HSE06 run on Cu2InGaS4 (I-4), +0.75% uniaxial strain along [110] finished: calculated band gap = 1.70 eV
HSE12 run on Cu2 Li1 Y3 (P4/mmm, tetragonal) finished: calculated band gap = 0.00 eV
HSE06 run on Co1 Cu1 Ti1 (Cmcm, orthorhombic) finished: calculated band gap = 0.00 eV
RS-DDH run on I6 Li2 Ti1 (R-3, rhombohedral), cell parameters taken from Li2HfI6 finished: calculated band gap = 2.20 eV
r2SCAN run on Nb1 O6 Sc1 Sr2 (Fm-3m, cubic) finished: calculated band gap = 3.27 eV
HISS run on Al3 As2 Ga1 P2 (Amm2, orthorhombic) finished: calculated band gap = 2.21 eV
r2SCAN run on Au1 Cu1 In2 O4 (P-6m2, hexagonal) finished: calculated band gap = 0.50 eV
rev-vdW-DF2 run on Ga1 In1 N4 Sc2 (P2/m, monoclinic), +2.4% (001) biaxial strain finished: calculated band gap = 1.31 eV